According to r2SCAN on r2SCAN+rVV10 geometries, an O atom (in C4H11O3Si; bonded to C and Si; accepting an H bond from O) of the adsorbed product of the step O-Si(OEt)3* + H2O → O-Si(OH)(OEt)2* + EtOH (earlier: Si(OEt)4 binds at O-H and loses OEt as EtOH) on amorphous InGaZnO4 surface at a coverage of 6.9 OH per nm² (adsorbate coverage of 0.86 per nm²) (remark: one small patch, and a learned potential made the glass; the surface is metastable, as it has a lower form; the product may have lower forms) has a ground-state partial charge on O from Bader analysis of -1.39 e, a net Bader charge of the core-ionized oxygen atom, core-hole charge included of -0.79 e and a Bader electron gain ΔN of the adsorbate in response to core ionization (overestimates the transferred charge) of 0.12. At the r2SCAN+rVV10 level, the clean GaAs(110) surface after uptake of 5.9 F atoms/nm² (cell area 1.35 nm²) (remark: a rebuilt layer, which a real surface needn't reach) shows a mean q_Bader(Ga) before modification, lifted surface Ga bonded to 2 added F atoms of 0.68 e, a mean Bader charge after the modification, lifted surface Ga bonded to 2 F of the added atoms of 1.36 e, an avg. Ga–As backbond length, pre-modification (only bonds left intact, raised surface Ga with 2 added F attached) of 2.417 Å and a mean interatomic distance r(Ga–As) in the modified structure for intact back bonds of outward-displaced surface Ga coordinated by 2 added F of 2.518 Å. At the DLPNO-CCSD(T)/CBS//B3LYP-D4 plus ωB97M-V/SMD solvation level, aqueous-phase Si–N bond breaking by H3PO4 in silicon nitride modeled by the Si(NH2)2(OH)-NHSiH3 cluster (without additional explicit water molecules, etchant 1 mol L⁻¹, associative route) (remark: this method missed its lab check; the vibrations don't confirm a saddle) shows a ΔG‡(TS2, H transfer) measured from the separated reactants at 25 °C of -38.5 kJ/mol. At the harmonic transition-state theory on RPBE//rev-vdW-DF2 level, the fragmentation of Si(CH3)2(OC(CH3)(CHC(CH3)(O))) adsorbed on Cu(111) into the surface species Si(CH3)2 and 2,4-pentanedionate (acac: acetylacetonate) (remark: no saddle was found on the path) shows a log10 k_f(200 °C) in s⁻¹ of 4.7, a log10 k_f(300 °C) in s⁻¹ of 6.5, a log10 k_f(400 °C) in s⁻¹ of 7.8 and a log10 of the reverse rate constant in s⁻¹ at 300 °C, per site at unit coverages of 10.1. According to rev-vdW-DF2, CHOH adsorbed on Ru(0001) precovered with 1.9 (MeCp) per nm² (1.59 nm² cell) (remark: this method missed its lab check on clean surfaces; an adsorbed state may be short-lived) has a formation energy taking CH4(g), H2O(g) and H2(g) as reference states of 1.21 eV. According to r2SCAN+rVV10//rev-vdW-DF2, CH2CHC at Al-terminated ZrAl3(110) (D0₂₃ phase) (remark: the same calculation in rev-vdW-DF2 missed its lab check) has an energy of formation from CH4(g) and H2(g) of 3.66 eV. At the DD-r2SCAN level, Al on Ga's site next to a vacancy of Ga in wurtzite GaN (P63mc) (net spin 2 μB at charge +1 and 3 μB at charge 0, in a metastable form at charge +1) (remark: may be a broken-symmetry spin state; the spin is unsure; such values missed their lab check) shows a Franck–Condon shift d_FC in charge state +1, from the geometry of charge state 0 of 0.58 eV, a HR factor, q = +1, starting at the q = 0 geometry of 13, a ħΩ (charge +1, +1/0 configuration coordinate) of 37 meV, a Franck–Condon shift d_FC in charge state 0, from the geometry of charge state +1 of 0.42 eV, a HR factor, q = 0, starting at the q = +1 geometry of 9.5 and a ħΩ (charge 0, +1/0 configuration coordinate) of 34 meV. At the rev-vdW-DF2 level, an ordered monolayer of the thiol C6H6S (R-SH → RS* + ½ H2, R = phenyl) on bare Rh(111) (remark: this kind of calculation missed its lab check; at one density or more, a ring has leant over, and binds through its carbons) shows a molecular areal density of lowest energy per molecule (candidates 3.22, 4.02 and 4.6) of 3.22 molecules/nm². At the rev-vdW-DF2 level, Pt(111): cyclo[CH2CH2CH2CH2CH2CH2CH2CH]* → cyclo[CH2CH2CH2CH2CH2CH2CHCH]* + H* (remark: not checked against measurements) shows a ΔE of reaction with adsorbates at infinite separation of -0.43 eV. At the HSE06 level, In migration by the interstitial mechanism in alpha-quartz GeO2 (P3121) (path: the lowest for long-range travel along one line, charge +3) (remark: a rival form or path lies close; an unconfirmed saddle; not checked against measurements) shows a lowest principal value of the elastic dipole difference, saddle point minus orientation-averaged ground state (positive = expansive) of -1.6 eV, a second-largest eigenvalue of the migration dipole tensor P_sad − ⟨P_gs⟩, ground state averaged over its orientations, positive sign for dilation of -0.9 eV and a highest principal value of the activation elastic dipole tensor (saddle point minus orientation-averaged ground state, positive for expansion) of 4.3 eV. According to LC-ωPBE-D3(BJ)/SMD//B3LYP-D4, the reaction of the F⁻ anion with SnF3–OSn(OH)3 (model compound for SnO2) that cleaves the Sn–O linkage in water (3 additional explicit water molecules, 1 M etchant, pathway in which the metal first binds the incoming group) (remark: this method missed its lab check; includes the metal's uptake of water; the metal may hold too few waters; forms with a further bridge, which can be much lower, were left out) has a Gibbs free energy of the reactant complex relative to the separated reactants at 25 °C of -152.0 kJ/mol, a G(TS1) − G(separated reactants) for Sn–F bond formation with H transfer at 25 °C of -110.3 kJ/mol, a Gibbs free energy change from the separated reactants to the bond-intact intermediate bearing a new non-water ligand on the metal center at 25 °C of -194.2 kJ/mol and a product-complex free energy at 25 °C, referenced to the free reactants of -158.2 kJ/mol. According to r2SCAN+rVV10 with HSE06 band edges, Ge on Al's site in Al4Sb3As (P-43m) (an ordered alloy, in the growth that favours it most, with chemical potentials relative to the elements of 0 eV for Ge and -0.48 eV for Al) (remark: not checked against measurements) has a ΔE_f(q = +1) with the Fermi energy at the VBM of -0.08 eV, a ΔE_f(q = -1) with the Fermi energy at the VBM of 2.55 eV and a defect formation energy E^f for a mid-gap Fermi level of 0.63 eV. At the HSE06 on r2SCAN geometries level, a Zn atom (bonded to 4 O; 2.58 Å from the defect) at interstitial H (charge -1; as a hydroxyl; nearest metals In at 2.6 Å, Zn at 2.6 Å, In at 2.6 Å, In at 2.9 Å and Zn at 2.9 Å) in amorphous In-Zn oxide (In:Zn = 1:1) (remark: such values missed their lab check; a learned potential made the glass; metals trap two of the electrons, and in HSE06 such forms are almost never as stable as charge +1; includes a lasting rearrangement of the glass) shows an electric quadrupole interaction constant C_Q(⁶⁷Zn) of -24.7 MHz. According to r2SCAN, interstitial H in amorphous In-Si oxide (In:Si = 5:1) (remark: a learned potential made the glass; not checked against measurements; the RPA puts such levels lower in energy) has a s.d. across samples of the charge transition level (CTL) for +1/-1 (each charge at its own lowest-energy site, hydride-only data for charge -1) of 0.14 eV. At the HSE06-D3(BJ)//r2SCAN+rVV10 level, the reaction C2H5* + H* → C2H6(g) (recombinative desorption) at two bonded surface atoms (In-C2H5 and Sb-H) on otherwise uncovered (110) surface of InSb (surface supercell of 1.80 nm²) (remark: not checked against measurements) shows a ΔE to the non-interacting products (reaction energy) of -0.63 eV, a reaction energy, final state = products on the surface before desorption of -0.95 eV and a desorption energy E_des (gaseous product) of 0.33 eV. At the r2SCAN+rVV10 level, the etch step (*N)2(*NH)Ti(NH2) + HF(g) → (*N)2(*NH)TiF + NH3(g) (HF replacing NH2; Ti in place of the reacting Si atom) on NH2/NH-terminated β-Si3N4(0001) (6.0 NH2/nm², 6.0 NH/nm²) (in-plane cell area of 1.50 nm²) shows a calculated electronic band gap of the thin slab prior to the step, with surface states included of 3.00 eV and a calculated band gap E_g of the thin slab after reaction (surface states included, any gas-phase product removed) of 2.92 eV.